Calculated properties

the gas-phase ion-pair formation e⁻ + CoCp(CO)(thf) → CoCp(thf)⁻ (as loosely held pieces) + CO⁺ + e⁻ (thf: tetrahydrofuran) was studied in ωB97M-V//ωB97X-D3(BJ) (remark: not checked against measurements; a ground state's spin is unsure), where its thermochemical threshold at 0 K equals 15.68 eV.

Within r2SCAN on r2SCAN+rVV10 geometries, a surface Hf atom (bonded to 6 O, and to S of the adsorbate; 1.4 Å below the adsorbate-free surface's top heavy atom) beside intact adsorbed thiophene on bare, unpassivated (-111) surface of the monoclinic polymorph of HfO2 (coverage 0.76 × 10¹⁴ cm⁻²) is found to have a ground-state partial charge on Hf from Bader analysis of 2.61 e and a net Bader charge of the core-ionized hafnium atom, core-hole charge included of 2.73 e.

Within harmonic transition-state theory on RPBE//rev-vdW-DF2, the SiH2I2* → SiH2I* + I* step on a NiSi(111) slab with Ni/Si termination and 1.9 acac per nm² already adsorbed (1.54 nm² cell, acac: acetylacetonate) (remark: any barrier to entering the layer is left out; no saddle was found on the path) is found to have a log10 of the reactive sticking probability at 300 °C, assuming no blocking by the layer of -10.5.

Within harmonic transition-state theory on optB88-vdW//rev-vdW-DF2, the reaction N2H4* → 2 NH2* on Ru(10-15) precovered with 1.2 chd per nm² (1.69 nm² cell, chd: 1,3-cyclohexadiene) (remark: the same calculation in rev-vdW-DF2 missed its lab check on clean surfaces' barriers) is found to have a log10 of the forward rate constant in s⁻¹ at 200 °C of 12.1, a log10 of the forward rate constant in s⁻¹ at 300 °C of 12.3, a log10 of the forward rate constant in s⁻¹ at 400 °C of 12.5 and a common logarithm of the rate constant of the back reaction in s⁻¹ per site, at 300 °C and unit coverages of -10.6.

A F–Al defect pair (F_O–Al_La) in A-type La2O3 (charge 0, spin 1/2, on the O site with 6 La at a mean 2.73 Å, about C1 symmetry, nucleus: La with 7 O at 2.41 to 2.97 Å, 3.76 Å from the atom with the most spin) was studied in r2SCAN on HSE06 geometries (remark: the cell is far too small for this state), where its spin-up minus spin-down electron count in the atom's Voronoi cell equals 0.112 electrons.

interstitial H near the interface of amorphous SiO2 on monolayer MoS2 (0.4 Å into the monolayer MoS2 from interface 2, bonded to 1 O at charge +1, bonded to 1 S at charge -1, Fermi level at the VBM of monolayer MoS2, against H2 molecules) was studied in r2SCAN+rVV10 (remark: one site in one model; not checked against measurements), where its E_form(q = +1) equals -0.33 eV, its E_form(q = 0) equals 1.47 eV and its E_form(q = -1) equals 3.09 eV.

Within DFT-PBEsol, perovskite BaTiO3 with 2 Na for Ba and 2 Ta for Ti in 8 formula units (one quasi-random cell, stress-free, space group Cm, pseudocubic axes a ≤ b ≤ c, single domain at 0 K and fixed strain) (remark: the same calculation in r2SCAN+rVV10 missed its lab check; the cell is polar, so this may be a frozen ferroelectric's response) is found to have a smallest principal static dielectric constant ε_s,min of 41.0, an intermediate principal component of the diagonalized static dielectric tensor of 69.2 and a largest principal static dielectric constant of 103.

Within HSE06-D3(BJ)//r2SCAN+rVV10, the etch step (*Ge)(*GeH)2GeI + HI(g) → (*GeH)2GeI2 + *GeH (HI breaking the Ge-Ge back bond) on hydrogen-terminated germanium (110) with one Ge-H bond per top-layer atom (cell area 1.36 nm²) (remark: its k-points omit Γ, so the gap may be too wide) is found to have a calculated band gap of the thin slab before the reaction step, including surface states of 2.41 eV, an energy of the highest occupied state of the initial slab, referenced to vacuum of -5.37 eV and a vacuum-aligned LUMO level of the starting slab of -2.96 eV.